DFT results

With PBE, we obtain for Cu4TiS4 (I-42m) a calculated Eg (direct) of 1.754 eV.
Calculations on Zn5S2Te3 (R3m) (-0.75% uniaxial strain along [1-100]) with PET-OMAD-S (machine-learned potential) yield a mean atomic volume of 24.3 Å³ per atom.